Calculated properties

GGA-PBEsol gives a random distribution of Al on the Cu sublattice of AlCu₃ (space group Pmmn) (defect-to-lattice-site ratio 6.2:100, corresponding to 8% of the copper positions) a shortest distance from Al to the nearest Al of 2.61 Å, a shortest distance from Al to the nearest Cu of 2.45 Å and a shortest distance from Cu to the nearest Cu of 2.49 Å. GGA-PBEsol predicts that chemical (antisite) disorder in AlPd (space group P2₁3) (LRO parameter 0.00, ordered = 1, random = 0) (remark: the lattice partly rebuilt itself on relaxing; a cell changed shape, which a film might not allow) has a shortest distance from Al to the nearest Al of 2.56 Å, a shortest distance from Al to the nearest Pd of 2.34 Å and a shortest distance from Pd to the nearest Pd of 2.60 Å. GGA-PBEsol predicts that a random distribution of Ir on the Al sublattice of AlIr (space group Pm3̄m) (defect-to-lattice-site ratio 11.8:100, corresponding to 24% of the aluminum positions) (remark: a cell changed shape, which a film might not allow) has a shortest distance from Al to the nearest Al of 2.68 Å, a shortest distance from Al to the nearest Ir of 2.47 Å and a shortest distance from Ir to the nearest Ir of 2.51 Å.